Computed values

[SCAN] Ti4InAlC2 in P-6m2: energy of formation = -0.83 eV per atom
[PET-OMat-S (machine-learned potential)] InCu₄Sn in F4̄3m: shear modulus (Hill average) = 28.78 GPa, Young's modulus (Hill average) = 77.98 GPa, elastic constant C11 = 115.9 GPa, elastic constant C12 = 76.21 GPa, elastic constant C44 = 36.95 GPa, Poisson's ratio (Hill average) = 0.355
[GGA-PBEsol] WNb₂CN₂ in Amm2: volume = 10.6 Å³ per atom
[GGA-PBEsol] CsNa₂TlCl₄ in P2/m: static permittivity = 13.6
[evGW@r²SCAN] Cs₂NaInH₆ in Fm3̄m, P = 1.5 GPa: computed smallest direct gap = 4.276 eV
[r²SCAN] epsilon-Ti₂N, -2% (110) biaxial strain: density of states within about 0.2 eV of the Fermi level = 0.441 states/eV per atom, energy relative to the unstrained cell = 16.34 meV/atom, mean in-plane stress, positive in tension = -11.01 GPa
[GGA-PBEsol] Na₃SbS₄ in P4̄3m: energy of formation = -0.71 eV per atom
[r²SCAN+SOC] Cu₂ZnGeTeS₃ in Cm (remark: doubtful: it includes the strain energy of another functional's geometry): energy of mixing from Cu2ZnGeTe4 and Cu2ZnGeS4 in the I-42m structure = 38.02 meV/atom
[BLYP] K₂Pb₂Se₃ in C2/m (remark: doubtful): hole mass (harmonic mean over directions) = 0.969 m_e
[MACE-MPA-0 (machine-learned potential)] Mn₂Fe₂PdNi in P2/m: energy of formation = 0.08 eV per atom
[r²SCAN] Mg₂CdZnO₄ in I4̄2m: energy of formation = -2.11 eV per atom
[LDA+SOC] TiCuAl2 in P4/mmm: density of states within about 0.2 eV of the Fermi level = 0.467 states/eV per atom
[r²SCAN] Sc3As2S in Immm, -3% biaxial strain in the (100) plane, other dimensions held: lowest optical phonon at the zone centre (negative if imaginary) = 123.8 cm⁻¹
[HISS] CsNa₂InCl₆ in R3 (remark: without LO-TO splitting): top optical phonon = 279 cm⁻¹
[GGA-PBEsol] YInS₂ in R3̄m: elastic Debye temperature = 280.3 K
[GGA-PBEsol] Sn₈GeSi in I4̄ (remark: without LO-TO splitting): top optical phonon = 318 cm⁻¹
[HSE] LaY₄LiS₈ in I4̄: energy of formation = -2.22 eV per atom
[r²SCAN] PdZn₃ in I4/mmm: volume = 13.9 Å³ per atom
[r²SCAN0] ScNiAs in F4̄3m, -1% (001) biaxial strain: computed band gap = 1.38 eV
[r²SCAN+rVV10] LiZnAs in P4/nmm (remark: doubtful): mean electron mass = 0.44 electron masses
[GGA-PBEsol] CoCu₂Ag₂ in P3m1, P = 16 GPa: net moment = 0.24 μB per atom
[HSE] Sr₃As₂ in P3̄m1 (remark: doubtful: it relaxed to a cell whose proportions differ from the given one's by over 8%): computed band gap = 1.69 eV
[r²SCAN] MnZn₃Te₄ in P4̄2m, +1.6% (110) biaxial strain, out-of-plane dimension fixed: highest zone-centre vibration of the computed cell = 202.0 cm⁻¹, largest spin moment on one atom = 4.513 μB, energy relative to the unstrained cell = 4.985 meV/atom, mean in-plane stress, positive in tension = 1.649 GPa
[GGA-PBEsol] PdAu₂Sn₄ in R3̄m: elastic constant C33 = 131.6 GPa, elastic constant C44 = 18.39 GPa, Poisson's ratio (Hill average) = 0.397, longitudinal speed of sound in a polycrystal = 3.360 km/s, transverse speed of sound in a polycrystal = 1.388 km/s, elastic Debye temperature = 165.4 K